Calculations on Al on Ga's site at the threading edge (a-type) dislocation in GaN (P6<sub>3</sub>mc, No. 186) (Burgers vector 1/3⟨11-20⟩, line along [0001], glide plane (1-100), core structure: 5/7 ring, one defect per 10.4 Å of line) with HSE06 on r2SCAN geometries (remark: not checked against measurements) yield a lowest-formation-energy charge state in the dislocation core, E<sub>F</sub> − E<sub>V</sub> = 51% of E<sub>g</sub> of 0.00 e and a lowest-formation-energy charge state in the bulk crystal, E<sub>F</sub> − E<sub>V</sub> = 51% of E<sub>g</sub> of 0.00 e.

With DD-PBE0 on r2SCAN geometries, we obtain for an extra Sc atom in amorphous InGaZnO4 (Fermi level at mid-gap) (remark: not checked against measurements; a learned potential made the glass) a ground-state charge state of 3 e.

With r2SCAN+rVV10 on r2SCAN geometries, we obtain for interstitial Na in a-C:H (36 at.% H) (E<sub>F</sub> = E<sub>CBM</sub> − E<sub>g</sub>/2) (remark: not checked against measurements; the glass is a bond-switching model) a ground-state charge state of 1 e.

Calculations on an extra Mg atom in amorphous Al2SiO5 (Fermi level at mid-gap) with HSE06 on r2SCAN geometries (remark: not checked against measurements; a learned potential made the glass) yield a ground-state charge state of 2 e.

With HSE06 on r2SCAN geometries, we obtain for Pb on Si's site at the Frank partial of interstitial type in Si (Fd-3m) (Burgers vector 1/3⟨111⟩, line along ⟨110⟩, fault plane (111), core structure: 5/7 ring, with every atom fourfold, one defect per 15.4 Å of line) (remark: not checked against measurements) an equilibrium charge state q at the dislocation core for E<sub>F</sub> = E<sub>VBM</sub> + E<sub>g</sub>/2 of 0.00 e and a lowest-formation-energy charge state in the bulk crystal, E<sub>F</sub> at midgap of 0.00 e.

With r2SCAN, we obtain for interstitial Cu in amorphous SnO<sub>2</sub> (E<sub>F</sub> = E<sub>CBM</sub> − E<sub>g</sub>/2) (remark: not checked against measurements; a learned potential made the glass) a ground-state charge state of 2 e.

With HSE06 on r2SCAN geometries, we obtain for interstitial K in amorphous MgSiO<sub>3</sub> (E<sub>F</sub> = E<sub>CBM</sub> − E<sub>g</sub>/2) (remark: not checked against measurements; a learned potential made the glass) a ground-state charge state of 1 e.

With r2SCAN, we obtain for an extra Ca atom in amorphous SiBCN with 8% H (Fermi level at mid-gap) (remark: not checked against measurements; the glass is a bond-switching model; no lower charge was tried; the guest binds to a flaw of the glass in some cells) a ground-state charge state of 0.00 e.

Calculations on an interstitial Zn in phosphosilicate glass, one P to every eight Si (E<sub>F</sub> = E<sub>CBM</sub> − E<sub>g</sub>/2) with PBEsol on r2SCAN geometries (remark: not checked against measurements; the glass is a bond-switching model; no lower charge was tried) yield a ground-state charge state of 0.00 e.

Calculations on Cu interstitial in a-SiOCN with 11% H (E<sub>F</sub> = E<sub>CBM</sub> − E<sub>g</sub>/2) with r2SCAN+rVV10 on r2SCAN geometries (remark: not checked against measurements; the glass is a bond-switching model) yield a ground-state charge state of 0.00 e.

Calculations on an interstitial Li in porous organosilicate glass (SiCOH) (methyl:Si ratio 2:3) (E<sub>F</sub> = E<sub>CBM</sub> − E<sub>g</sub>/2) with r2SCAN+rVV10 on r2SCAN geometries (remark: not checked against measurements; the glass is a bond-switching model) yield a ground-state charge state of 1 e.

Calculations on interstitial Ru in amorphous HfAl<sub>2</sub>O<sub>5</sub> (E<sub>F</sub> = E<sub>CBM</sub> − E<sub>g</sub>/2) with PBEsol on r2SCAN geometries (remark: not checked against measurements; a learned potential made the glass) yield a ground-state charge state of 2 e.